crystal, space group, system, theory, remark, Sharvin conductance per unit width with E_F shifted by -0.2 eV [G₀/nm], Sharvin conductance per unit width with E_F shifted by -0.1 eV [G₀/nm], Sharvin conductance per unit width with E_F shifted by +0.1 eV [G₀/nm], Sharvin conductance per unit width with E_F shifted by +0.2 eV [G₀/nm]
Al3Sc, #221, "isolated 0.61 nm thick (100) slab, conduction along [011] at 300 K, ordered array of 6 fluorine adatoms per nm² on the upper face of 3 atomic layers ending in aluminum on both sides", PBEsol on rescaled r2SCAN geometries, not checked against measurements, 4.12, 4.40, 5.80, 5.77
Cu, Fm-3m, "free-standing 3.92 nm thick (111) film, 19 atomic layers, 300 K, current along [1-21]", PBEsol on rescaled r2SCAN geometries, not checked against measurements, 54.2, 54.6, 55.2, 55.3
RhAl, Pm-3m, "free-standing 0.84 nm thick (110) film, 4 atomic layers, 300 K, current along [1-10]", PBEsol on rescaled r2SCAN geometries, not checked against measurements, 5.20, 4.92, 4.98, 5.72
PtAl, #198, "isolated 0.84 nm thick (111) slab, Pt-terminated upper face with the next Al layer 0.87 Å below the cut, dissimilar lower face, 12 atomic layers, I ∥ [1-21] at 300 K", r²SCAN, not checked against measurements, 3.70, 3.69, 2.15, 1.97